DFT results

compound & space group & theory & remark & enthalpy of mixing ΔH$_{mix}$ from the Pa$\bar{3}$ end members SnO$_{2}$ and TiO$_{2}$ [meV atom⁻¹] \\
\hline
TiSn$_{3}$O$_{8}$ & R$\bar{3}$ & DFT-HSE06 & doubtful: it includes the strain energy of another functional's geometry & 5.207 \\